hexagonal FrI3V (#194) | r²SCAN+U+rVV10 | magnetic moment per atom: 0.00 μB per atom
orthorhombic O3PdRh (#65) | r²SCAN | magnetic moment per atom: 0.00 μB per atom
stannite CoCu2S4Si | r²SCAN | magnetic moment per atom: 0.00 μB per atom
rhombohedral Li4Se8ThU3 (#166) | r²SCAN | magnetic moment per atom: 0.00 μB per atom
SrVNiAs2 (I-4m2) | r²SCAN | magnetic moment per atom: 0.00 μB per atom
orthorhombic SbSc5 (#65) | r²SCAN | magnetic moment per atom: 0.58 μB per atom
orthorhombic Fe6Hf5Ta (#65) | r²SCAN | magnetic moment per atom: 0.00 μB per atom
triclinic C14H10CuN2O11Sr (#2) | r²SCAN+rVV10 | magnetic moment per atom: 0.00 μB per atom
GdPdSi (Pmmn) | r²SCAN | magnetic moment per atom: 0.00 μB per atom
Rh2PtIn (I4/mmm) | r²SCAN | magnetic moment per atom: 0.21 μB per atom
monoclinic NpPS (#8) | r²SCAN | magnetic moment per atom: 0.00 μB per atom
monoclinic Na2CoV2O4F6·2H2O (#14) | r²SCAN+U | magnetic moment per atom: 0.14 μB per atom
hexagonal CdCePt (#189) | r²SCAN | magnetic moment per atom: 0.38 μB per atom
Na2CaPuF8 (I-4m2) | r²SCAN+U | magnetic moment per atom: 0.33 μB per atom
triclinic AgCl6Cu2Pd (#2) | r²SCAN+U+rVV10 | magnetic moment per atom: 0.10 μB per atom
monoclinic Li3Ni2O6Sb (#12) | r²SCAN+U | magnetic moment per atom: 0.00 μB per atom
rhombohedral CrN2Ti (#166) | r²SCAN | magnetic moment per atom: 0.51 μB per atom
orthorhombic C2CrU (#62) | r²SCAN | magnetic moment per atom: 0.00 μB per atom
Ti5Se8 (C2/m) | r²SCAN | magnetic moment per atom: 0.00 μB per atom
L21 MnPd2Sb | r²SCAN | magnetic moment per atom: 1.11 μB per atom [lab value: saturation moment per atom 1.1 μB (L2_1 Heusler)]
MnTeSe4 (P2/m) | r²SCAN+rVV10 | magnetic moment per atom: 0.50 μB per atom
orthorhombic AlCoV (#63) | r²SCAN | magnetic moment per atom: 0.00 μB per atom
EuNiAmSbO6 (F-43m) | r²SCAN+U | magnetic moment per atom: 1.10 μB per atom
monoclinic Cu2F9Ni (#5) | r²SCAN+U | magnetic moment per atom: 0.00 μB per atom
tetragonal BaLaMnO4 (#107) | r²SCAN+U | magnetic moment per atom: 0.57 μB per atom
hexagonal IrSiV (#187) | r²SCAN | magnetic moment per atom: 0.00 μB per atom
monoclinic CaLaMn2O6 (#11) | r²SCAN+U | magnetic moment per atom: 0.70 μB per atom
orthorhombic Co3Ge5La2 (#72) | r²SCAN | magnetic moment per atom: 0.00 μB per atom
monoclinic BaNiSr (#11) | r²SCAN+rVV10 | magnetic moment per atom: 0.00 μB per atom
monoclinic F8Np2Rb (#12) | r²SCAN | magnetic moment per atom: 0.64 μB per atom
rhombohedral CuNi3 (#166) | r²SCAN | magnetic moment per atom: 0.40 μB per atom
σ-phase CoV2 | r²SCAN | magnetic moment per atom: 0.00 μB per atom